First-principles data

formula & space group & system & theory & remark & result \\
\hline
Ta2N & P-3m1 & - & DFT (PBEsol) & not checked against measurements & ħ²ω_p² (Drude, E ∥ a) 32.1 eV²; square of the intraband plasma energy along the c axis 48.7 eV² \\
an intermediate of the gas-phase oxidative addition Ru(dmbd)(CO)2 + H2 → RuH2(dmbd)(CO)2 & - & singlet, with both the old and the new bonds; dmbd: 2,3-dimethylbutadiene & ωB97X-D3(BJ) & - & length of the hydrogen–hydrogen bond that breaks during the reaction 0.88 Å; Mayer bond order of the breaking H–H bond 0.61; Ru–H distance for the shorter bond formed in the reaction 1.75 Å; MBO of the shorter Ru–H bond formed by the reaction 0.35; Ru–H bond length (longer bond formed by the reaction) 1.76 Å; Mayer BO of the longer Ru-H bond created by the reaction 0.35 \\
the reaction AlHCl2* → AlHCl* + Cl* on Al-terminated Al3Ta(110) & - & - & optB88-vdW//rev-vdW-DF2 & the same calculation in rev-vdW-DF2 missed its lab check; the top lies below the separated reactants or products & forward activation barrier from the adsorbed reactant 0.55 eV; apparent activation energy relative to the gas-phase reactant -1.59 eV \\
missing oxygen atom in the amorphous Ga$_{2}$O$_{3}$ network & - & 180-atom supercell, sample 8 & HISS & a learned potential made the glass; not checked against measurements & E$_{c}$ − E(+2/0), lowest-energy site for each charge state 1.14 eV \\
bare AlN(10$\bar{1}$0) surface & - & surface Al atom (bonded to 3 N, and to C of the adsorbate; level with the adsorbate-free surface's top heavy atom; one of 2 alike) beside intact adsorbed RuCp2, 1.08 nm⁻² coverage & PBEsol ΔSCF on r²SCAN+rVV10 geometries & its lab check passed, but had no case like this; partly dissociated, with a bond stretched by over 18%; its calibration, in a metal, may not carry over & Al 2p3/2 binding energy (referenced to the vacuum level of the adsorbate-free surface, calibrated to one measured line) 77.87 eV \\
the gas-phase reaction Ir(MeCp)(chd) → Ir(cyclo[CH2CHCHCHCHCH])(MeCp) + H & - & chd: 1,3-cyclohexadiene & ωB97M-V//PBE0-D3(BJ) & not checked against measurements & Δ$_{r}$H(298 K) 376.3 kJ mol⁻¹ \\
2H-WSe$_{2}$ & P6$_{3}$/mmc & P$_{Se}$-H$_{i}$ complex, 2H polytype, at the measured lattice, charge 0, C3v symmetry, local vibrational mode: the highest of 4, mainly a stretch of P-H & r2SCAN meta-GGA & - & fractional contribution of the defect's hydrogen atom to the kinetic energy of the mode 0.97; fractional contribution of the defect's phosphorus atom to the kinetic energy of the mode 0.03; polar angle θ of the displacement relative to c (defect H) 0 degrees \\
bare Mo(110) surface & - & C atom (bonded to H and 2 C, and to Mo of the surface) of intact adsorbed CoCp2, 0.89 nm⁻² coverage & PBEsol ΔSCF on r²SCAN+rVV10 geometries & its lab check passed, but had no case like this; partly dissociated, with a bond stretched by over 18% & C 1s BE (vs. E$_{F}$, one-point calibration to experiment) 283.88 eV \\